DFT results

crystal; space group; method; elastic shear modulus [GPa]; Young's modulus E [GPa]
CaSc₂Te₄; No. 10; r2SCAN+rVV10; 26; 64
1T'-tantalum ditelluride; No. 12; r2SCAN+rVV10; 26; 65
Kurrol's salt (sodium metaphosphate); No. 14; r²SCAN; 24; 60
TiCoNi₂; No. 38; r²SCAN; 99; 254
NiAs-type NiBi; P63/mmc; r²SCAN; 42; 110
MgAlCrO₄; No. 74; r2SCAN+U; 94; 242
Y₃ZnS₂; No. 71; r²SCAN; 48; 120
Cu3Ta2O8; P-1; r²SCAN; 57; 149
Sr₂Ni₃Ge₅; No. 72; r²SCAN; 48; 122
ScCu₄Hg; No. 216; GGA-PBEsol; 62; 161
HfZr₂O; No. 15; r2SCAN+rVV10; 73; 188
Y₂ZrO₅; No. 12; r²SCAN; 66; 174
Sc2RuAl3; P63/mmc; r²SCAN; 75; 187
ZnMnSnO₄; No. 91; r2SCAN+U; 52; 141
Y₂BeAlBO₇; No. 4; r²SCAN; 95; 241
Ge₃As₂P; No. 12; r²SCAN; 19; 45